[r2SCAN+rVV10] FePd3Cu (space group Cmcm), (001) surface, 7.7 Å film: work function = 4.76 eV